Computed values

- C6H16N6O10Zn (C2/c): r²SCAN+rVV10 mean Bader charge (Zn) 1.42 e, mean Bader charge (C) 1.77 e, mean Bader charge (O) -1.26 e, mean Bader charge (N) -1.33 e, mean Bader charge (H) 0.53 e
- orthorhombic Mn2Co (Pnma, no. 62): r2SCAN mean Bader charge (Mn) 0.27 e, mean Bader charge (Co) -0.54 e
- Ba5ZrN4F2 (Amm2): r2SCAN mean Bader charge (Ba) 1.38 e, mean Bader charge (Zr) 2.16 e, mean Bader charge (N) -1.83 e, mean Bader charge (F) -0.88 e
- tetragonal Sc2Ir5InSi2 (P4/mbm, no. 127): r2SCAN mean Bader charge (Sc) 1.73 e, mean Bader charge (Ir) -1.39 e, mean Bader charge (In) 0.73 e, mean Bader charge (Si) 1.37 e